Computed values

According to r2SCAN, a film with its surfaces parallel to the (11-20) planes of K2CuCoH6 (about 11 Å thick (on the ordered crystal's own axes), with F for the outermost H) has a conduction band minimum below the vacuum level of 3.34 eV.

At the PBEsol level, the (101) surface of CsHS (space group I4/m) (12.0 Å film) shows a conduction band minimum below the vacuum level of 1.09 eV.

At the mBEEF level, the (100) surface of MgCd4S5 (space group No. 119) (6.2 Å film) shows a conduction band minimum below the vacuum level of 3.86 eV.

At the SOGGA level, the (001) surface of NaMoF6 (space group No. 225) (4.2 Å film) shows a conduction band minimum below the vacuum level of 5.01 eV.

According to r2SCAN, a film with its surfaces parallel to the (100) planes of InGaN2 (about 8 Å thick ({11-20} on the underlying hexagonal axes)) has a conduction band minimum below the vacuum level of 4.57 eV.

At the HISS level, the (10-11) surface of Sn3As2S6 (space group P-3) (4.4 Å film) shows a conduction band minimum below the vacuum level of 3.84 eV.

According to LAK, the (11-20) surface of LiMgH3 (space group No. 148) (7.4 Å film) has a conduction band minimum below the vacuum level of 1.73 eV.

At the r2SCAN+D3(BJ)-ATM level, the (11-20) surface of YAgS2 (space group No. 156) (4.0 Å film) shows a conduction band minimum below the vacuum level of 3.12 eV.